With r²SCAN+rVV10, we obtain for tetragonal GeO6Sr2Tc [#124] a computed bandgap of 1.13 eV. With r2SCAN, we obtain for defect pyrochlore CsO6W2 a computed bandgap of 0.00 eV. As measured, F2Pb (phase not stated) has a band gap of 5.8 eV (300 K). With r²SCANh, we obtain for hexagonal F2Pb [#189] a computed bandgap of 4.36 eV. With HSE06, we obtain for rhombohedral Cl7TiY [#146] a computed bandgap of 2.70 eV.